We ran rev-vdW-DF2 on CH₃NHC(ads) → CH₂NHC(ads) + H(ads) on the Ru(101̄1) surface (remark: not checked against measurements) and found that its ΔE of reaction with adsorbates at infinite separation is -0.04 eV.

When scission of surface-bound CH₃C into surface-bound CH₃ and a carbon adatom on Rh(111) is calculated with r2SCAN+rVV10//rev-vdW-DF2 (remark: not checked against measurements; the slab's lower magnetic state isn't used), the ΔE of reaction with adsorbates at infinite separation is 0.70 eV.